DFT results

At the LDA level, fcc Nb shows a density of electronic states g(E) within roughly 0.2 eV on either side of the Fermi level of 1.468 states/eV per atom and an average Fermi velocity of 5.262 10⁵ m/s.

According to LDA, tetragonal HfVO4 (I-4m2) (I-4m2 starting geometry) has a density of electronic states g(E) within roughly 0.2 eV on either side of the Fermi level of 0.537 states/eV per atom, a spin polarization near EF of 88.81 % and a largest on-site spin moment of 0.876 μB.

At the LAK level, tetragonal Cr4SeTe3 (P4mm) (remark: not the ground state) shows a density of electronic states g(E) within roughly 0.2 eV on either side of the Fermi level of 0.422 states/eV per atom, a spin polarization near EF of 39.98 % and a largest on-site spin moment of 0.442 μB.

At the PBEsol level, Pb2HfTaO6 (P4/mmm) (-1% biaxial strain in the (001) plane) shows a density of electronic states g(E) within roughly 0.2 eV on either side of the Fermi level of 0.326 states/eV per atom, a strain energy per atom of 3.922 meV per atom and a mean in-plane stress σ∥ (positive = tensile) of -4.297 GPa.

According to PBEsol, trigonal Cu2RhPt (P3m1) has a density of electronic states g(E) within roughly 0.2 eV on either side of the Fermi level of 1.017 states/eV per atom, a spin polarization near EF of -7.79 % and a largest on-site spin moment of 0.327 μB.

According to PBEsol, PtNi3Ge2Si2 (Pm) (+1.5% biaxial strain in the (001) plane) has a density of electronic states g(E) within roughly 0.2 eV on either side of the Fermi level of 0.288 states/eV per atom, a strain energy per atom of 4.373 meV per atom and a mean in-plane stress σ∥ (positive = tensile) of 3.621 GPa.

At the PBEsol level, tetragonal BaPdNiAs2 (I-4m2) ((110)-plane biaxial strain: +1%, cell clamped out of plane) shows a density of electronic states g(E) within roughly 0.2 eV on either side of the Fermi level of 0.705 states/eV per atom, a strain energy per atom of 1.533 meV per atom and a mean in-plane stress σ∥ (positive = tensile) of 1.200 GPa.

According to PBEsol, hexagonal HfZrN2 (P-6m2) (+1.6% (0001) biaxial strain) has a density of electronic states g(E) within roughly 0.2 eV on either side of the Fermi level of 0.248 states/eV per atom, a strain energy per atom of 10.76 meV per atom and a mean in-plane stress σ∥ (positive = tensile) of 9.612 GPa.

At the LAK level, hexagonal TaP (P-6m2) (at a pressure of 2.5 GPa) shows a density of electronic states g(E) within roughly 0.2 eV on either side of the Fermi level of 0.134 states/eV per atom.

At the PBE+D3(BJ) level, ReVS2Se2 (P3m1) (at 1.5 GPa) shows a density of electronic states g(E) within roughly 0.2 eV on either side of the Fermi level of 0.868 states/eV per atom.

At the SCAN level, hexagonal CuSn4As3 (P-6m2) shows a density of electronic states g(E) within roughly 0.2 eV on either side of the Fermi level of 0.457 states/eV per atom.

At the r2SCAN level, Zr2CS MAX phase (P6_3/mmc) shows a density of electronic states g(E) within roughly 0.2 eV on either side of the Fermi level of 0.198 states/eV per atom.